Q: What does r2SCAN on HSE06 geometries give for Sn on Ga's site next to Zn on Ga's site in beta-Ga2O3 (C2/m) (charge +1, spin 1/2, on the Ga site with 4 O at a mean 1.84 Å and the Ga site with 6 O at a mean 2.00 Å, about Cs symmetry, nucleus: O with 2 Ga at 1.80 to 1.88 Å and 1 Zn at 1.87 Å, 2.99 Å from the atom with the most spin, mean of 2 alike) (remark: in a test radical the isotropic part was over 25% off the all-electron value)?
A: The isotropic part of the ¹⁷O hyperfine tensor is -5.28 MHz and the anisotropic ¹⁷O hyperfine coupling constant b (A∥ = a + 2b) is -7.28 MHz.

Q: What does LAK on r2SCAN geometries give for an In atom (bonded to 5 O; to 6 O without the defect; 2.18 Å from the defect) at an O vacancy (charge +2; the missing O was bonded to 1 In and 2 Ga; nearest metals Ga at 1.9 Å, In at 2.2 Å, Ga at 2.3 Å, Ga at 3.2 Å and Ga at 3.3 Å) in amorphous indium gallium oxide with an atomic In:Ga ratio of 1:5 (remark: such values missed their lab check, which had only other elements; a learned potential made the glass)?
A: The C_Q (e²qQ/h) of ¹¹⁵In is -135 MHz.

Task: estimate the HSE06 on r2SCAN+rVV10 geometries result for an unsupported 6-cation-layer ZrO2 (100) slab cleaved from the cubic Fm-3m phase (H2O coverage of 1 per 26 Å² on each side) (remark: not checked against measurements; the film left that phase as it relaxed, and what it became depends on the search; sensitive to the arrangement of H).
Answer: absolute value of the vacuum-level discontinuity across the film 0.00 eV

Task: estimate the r2SCAN-D4/SMD//B3LYP-D4 result for the aqueous cleavage of the Sn-N bond of SnF3-NHSn(OH)3 (a cluster model of the oxidised surface of a nitride of Sn) by F⁻ (3 further explicit waters, etchant at 1 mol/L, a path on which the metal first binds the new group) (remark: this method missed its lab check; the change with temperature is unreliable; a lower path may exist; the metal has fewer neighbors than in many solids, so may react far more easily than its film; the metal may hold too few waters; ωB97M-V's barriers on metals are below measured ones; forms with a further bridge, which can be much lower, were left out).
Answer: base-10 logarithm of the per-bond Eyring rate in s⁻¹ at 80 °C and an etchant concentration of 1 mol L⁻¹ -3.6

Q: What does HSE give for an O vacancy with added H near the interface of amorphous Al2O3 on β-Ga2O3(-201) (5.0 Å into the amorphous Al2O3 from interface 1) (remark: one site in one model; a lower structure may be missing; not checked against measurements)?
A: The binding energy (positive if bound) relative to interstitial H 5.3 Å into the amorphous Al2O3 (Fermi level at the CBM of β-Ga2O3) is 0.83 eV.

Task: estimate the optB88-vdW//rev-vdW-DF2 result for CHCHCCHCCHCH on the Al/Cu-terminated η2-CuAl(001) surface, with a the longest and b the shortest cell axis (remark: the same calculation in rev-vdW-DF2 missed its lab check).
Answer: reaction energy of formation from gaseous CH4 and gaseous H2 8.02 eV

Q: What does HSE06 + transition-state theory with a kT/h prefactor give for V_O near the interfaces of a HfO2/SiO2 bilayer on Si(001) (0.3 Å into the Si from interface 1, the upper (001) face of Si against SiO2, total charge 0, reaction: Si-Si + H2O → Si-OH + H-Si) (remark: one path at one site in one model; the molecule starts bonded to another atom; not checked against measurements)?
A: The log10 of the forward rate constant (s⁻¹) from the ZPE-corrected barrier at 125 °C is -27.0 and the log10 of the forward rate constant (s⁻¹) from the ZPE-corrected barrier at 400 °C is -10.4.

Task: estimate the HSE06 on r2SCAN geometries result for a Zn atom (bonded to 5 O; 3.72 Å from the defect) at interstitial H (charge -1; as H on metal; nearest metals Zn at 1.9 Å, In at 1.9 Å, Zn at 2.1 Å, Zn at 2.2 Å and In at 3.4 Å) in amorphous In-Ga-Zn oxide (In:Ga:Zn = 2:1:3) (remark: such values missed their lab check; a learned potential made the glass; usually not the lowest form at this charge; includes a lasting rearrangement of the glass).
Answer: ⁶⁷Zn quadrupole coupling constant (C_Q) 17.5 MHz